Task: estimate the r²SCAN result for the (100) surface of SrPtZn in P4/nmm (10.8 Å film).
Answer: surface energy γ 0.89 J m-2

Task: estimate the r2SCAN+D3(BJ)-ATM result for the (110) surface of Ca4Al2N in I41/amd (5.1 Å film).
Answer: surface energy γ 1.08 J m-2

Q: What does HSEsol give for the (100) surface of LaGa3Al in I4mm (9.0 Å film) (remark: doubtful: it includes the strain energy of another functional's geometry)?
A: The surface energy γ is 0.76 J m-2.

Task: estimate the HSE result for the (110) surface of Ti2MoNi in P4/mmm, no. 123 (slab thickness = 6.6 Å) (remark: doubtful: it includes the strain energy of another functional's geometry).
Answer: surface energy γ 2.35 J m-2

Q: What does r²SCAN give for the (10-10) surface of Mg3Y3PtSi2 in P-62m (6.2 Å film)?
A: The surface energy γ is 1.38 J m-2.

Task: estimate the r²SCAN result for the (11-20) surface of wurtzite CdO (slab thickness = 7.2 Å) (remark: doubtful: it includes the strain energy of another functional's geometry).
Answer: surface energy γ 0.95 J m-2
As measured, CdO (Fm-3m) has a mean surface energy of 0.5 J/m² (rough surface enthalpy from heat of dissolution of powder, heat of solution calorimetry).

Q: What does r2SCAN+SOC give for the (100) surface of LaRhPF in P4/nmm, no. 129 (slab thickness = 5.8 Å) (remark: doubtful: it includes the strain energy of another functional's geometry)?
A: The surface energy γ is 1.27 J m-2.

Q: What does PBEsol+D3 give for the (110) surface of Rb3BAs2 in C2/c (19.5 Å film) (remark: doubtful: it includes the strain energy of another functional's geometry)?
A: The surface energy γ is 0.35 J m-2.

Q: What does HSE give for the (100) surface of Cd4ZnSeTe4 in I-4m2, no. 119 (slab thickness = 4.5 Å)?
A: The surface energy γ is 0.20 J m-2.

Task: estimate the PET-OMat-S (machine-learned potential) result for the (110) surface of Sr2Au2Bi in Cmmm, no. 65 (slab thickness = 4.5 Å).
Answer: surface energy γ 0.62 J m-2

Task: estimate the HSE result for the (001) surface of K2NiCl4 in I4/mmm, no. 139 (slab thickness = 15.0 Å).
Answer: surface energy γ 0.10 J m-2

Q: What does PET-OMAD-S (machine-learned potential) give for the (010) surface of Sc5AlN6 in Cmmm, no. 65 (slab thickness = 19.8 Å)?
A: The surface energy γ is 1.22 J m-2.

Task: estimate the r2SCAN+rVV10 result for the (001) surface of Nb3Al2C in P4132, no. 213 (slab thickness = 8.8 Å).
Answer: surface energy γ 3.02 J m-2

Task: estimate the HSE result for the (110) surface of AuCu4 in I4/m, no. 87 (slab thickness = 16.5 Å) (remark: doubtful: it includes the strain energy of another functional's geometry).
Answer: surface energy γ 1.40 J m-2
Measurements on Cu0.8Au0.2 (alloy) find a mean surface energy of 1.16 J/m² (1123 K).

Q: What does GGA-PBEsol give for the (010) surface of Ga5P3As2 in Cm, no. 8 (slab thickness = 7.8 Å)?
A: The surface energy γ is 0.78 J m-2.

Task: estimate the mBEEF result for the (11-20) surface of SrCoNi2 in R-3m (8.0 Å film) (remark: doubtful: it includes the strain energy of another functional's geometry).
Answer: surface energy γ 1.25 J m-2

Task: estimate the r²SCAN result for the (001) surface of TiCoGa2 in Cmcm (9.2 Å film).
Answer: surface energy γ 1.92 J m-2

Task: estimate the SevenNet-0 (machine-learned potential) result for the (10-10) surface of Hf2N in P-3m1, no. 164 (slab thickness = 13.9 Å).
Answer: surface energy γ 2.00 J m-2

Q: What does r²SCAN give for the (11-20) surface of NbMoN2 in P63/mmc, no. 194 (slab thickness = 5.8 Å)?
A: The surface energy γ is 2.57 J m-2.

Q: What does mBEEF give for the (100) surface of Co2NiAl in I-4m2, no. 119 (slab thickness = 7.3 Å) (remark: doubtful: it includes the strain energy of another functional's geometry)?
A: The surface energy γ is 2.16 J m-2.

Task: estimate the r2SCAN+SOC result for the (100) surface of KPbF2Br in Cmcm, no. 63 (slab thickness = 5.9 Å) (remark: doubtful: it includes the strain energy of another functional's geometry).
Answer: surface energy γ 0.33 J m-2

Task: estimate the GGA-PBEsol result for the (100) surface of Fe3Al4 in I4/mmm, no. 139 (slab thickness = 4.5 Å).
Answer: surface energy γ 2.43 J m-2

Task: estimate the AM05 result for the (010) surface of Hf6In5Sb in Cmmm, no. 65 (slab thickness = 19.8 Å) (remark: doubtful: it includes the strain energy of another functional's geometry).
Answer: surface energy γ 1.47 J m-2

Q: What does r²SCAN give for the (110) surface of Cs2TaF2Br4 in C2/m, no. 12 (slab thickness = 12.2 Å)?
A: The surface energy γ is 0.07 J m-2.

Task: estimate the HSE result for the (101) surface of Ni4Zn in I4/m, no. 87 (slab thickness = 8.9 Å) (remark: doubtful: it includes the strain energy of another functional's geometry).
Answer: surface energy γ 1.58 J m-2

Task: estimate the BEEF-vdW result for the (001) surface of LaAlGe2 in Cmcm (4.7 Å film) (remark: doubtful: it includes the strain energy of another functional's geometry).
Answer: surface energy γ 0.56 J m-2

Q: What does GGA-PBEsol give for the (11-20) surface of V3Ru4Zn in R-3m, no. 166 (slab thickness = 6.3 Å)?
A: The surface energy γ is 2.77 J m-2.

Task: estimate the SevenNet-0 (machine-learned potential) result for the (010) surface of Pb3CdSSe3 in Cm (4.2 Å film).
Answer: surface energy γ 0.12 J m-2

Q: What does rev-vdW-DF2 give for the (100) surface of BaCdBiF in P4/nmm, no. 129 (slab thickness = 9.3 Å) (remark: doubtful: it includes the strain energy of another functional's geometry)?
A: The surface energy γ is 0.58 J m-2.

Task: estimate the SevenNet-0 (machine-learned potential) result for the (100) surface of CeS2 in P4/nmm, no. 129 (slab thickness = 12.0 Å).
Answer: surface energy γ 0.15 J m-2

Q: What does GGA-PBEsol give for the (100) surface of Y5Bi4Te in I4/m, no. 87 (slab thickness = 9.8 Å)?
A: The surface energy γ is 0.77 J m-2.

Task: estimate the r2SCAN+rVV10 result for the (110) surface of PtNi5 in P4/mmm, no. 123 (slab thickness = 3.6 Å) (remark: doubtful: it includes the strain energy of another functional's geometry).
Answer: surface energy γ 2.65 J m-2